Si, S–Bi complex (S$_{Si}$–Bi$_{Si}$), charge 0, spin 1/2, about Cs symmetry, nucleus: Si with 4 Si at 2.36 to 2.37 Å, 5.87 Å from the atom with the most spin, mean of 2 alike by r²SCAN on HSE06 geometries (remark: probably depends on the cell's size; the isotropic part lacks core polarization) → isotropic ²⁹Si hyperfine parameter A$_{iso}$ -19.5 MHz, silicon-29 dipolar hyperfine coupling constant (A∥ − A$_{iso}$)/2 -0.50 MHz
4H-SiC, Mg–C complex (Mg$_{Si}$–C$_{Si}$), 4H polytype, charge +1, spin 3/2, on the hexagonal site of Si and the quasi-cubic site of Si, about Cs symmetry, nucleus: Si with 4 C at 1.85 to 1.88 Å, 1.85 Å from the atom with the most spin, mean of 2 alike by DFT-HSE06 (remark: the isotropic part lacks core polarization) → isotropic ²⁹Si hyperfine parameter A$_{iso}$ 17.3 MHz, silicon-29 dipolar hyperfine coupling constant (A∥ − A$_{iso}$)/2 -0.70 MHz
beta-Si3N4 (P63/m), C on N's site next to Si on N's site, charge -1, spin 1/2, on the N site with 3 Si at a mean 1.73 Å and the N site with 3 Si at a mean 1.73 Å, about C1 symmetry, nucleus: Si with 3 N at 1.74 to 1.79 Å and 1 C at 1.86 Å, 2.79 Å from the atom with the most spin by PBEsol on HSE06 geometries (remark: this charge is never the stable one; the isotropic part lacks core polarization) → isotropic ²⁹Si hyperfine parameter A$_{iso}$ -19.7 MHz, silicon-29 dipolar hyperfine coupling constant (A∥ − A$_{iso}$)/2 -5.07 MHz